DFT results

At the RPBE + transition-state theory with r2SCAN vibrations level, tetragonal TaAl3 [I4/mmm, no. 139] (stoichiometric crystal, D022 structure) (remark: the same calculation in r2SCAN missed its lab check on diffusion in compounds; a lower path may exist) shows an E_a(Ta, ⊥ c, 300 °C) for net transport, non-tracer of 3.60 eV, a log10 D of Ta (D in cm²/s, net transport, not tracer) at 100 °C, perpendicular to the c axis of -49.3, a log10 D of Ta (D in cm²/s, net transport, not tracer) at 300 °C, perpendicular to the c axis of -32.3 and a log10 D of Ta (D in cm²/s, net transport, not tracer) at 400 °C, perpendicular to the c axis of -27.6.

According to r2SCAN + transition-state theory with r2SCAN vibrations, hexagonal TaSi2 [P6222, no. 180] (0.2 at.% excess Si) (remark: this method missed its lab check on diffusion in compounds; a lower path may exist) has a local Arrhenius slope −k_B ∂ln D/∂(1/T) at 300 °C for net-transport, non-tracer D of Ta along c of 4.58 eV, a lg D of Ta parallel to c at 100 °C, mass-transport diffusivity rather than tracer diffusivity, D in cm² s⁻¹ of -66.1, a lg D of Ta parallel to c at 300 °C, mass-transport diffusivity rather than tracer diffusivity, D in cm² s⁻¹ of -44.5, a lg D of Ta parallel to c at 400 °C, mass-transport diffusivity rather than tracer diffusivity, D in cm² s⁻¹ of -38.5, a pre-exponential factor of the net-transport (non-tracer) diffusion coefficient of Ta along the c axis of 7e-05 cm²/s and a V_a of D_Ta parallel to the c-axis (net-transport diffusivity, not tracer) of -0.11 atomic volumes.